clean Cu(111), surface Cu atom (bonded to 9 Cu, and to N of the adsorbate; 0.1 Å above the adsorbate-free surface's top heavy atom) beside intact adsorbed SiH2(NMe2)2, surface coverage 1.14 nm⁻² by r²SCAN+rVV10 => minimum Cu–Cu bond length 2.50 Å, longest Cu-Cu bond distance 2.61 Å, Cu–N bond length to the adsorbate 2.22 Å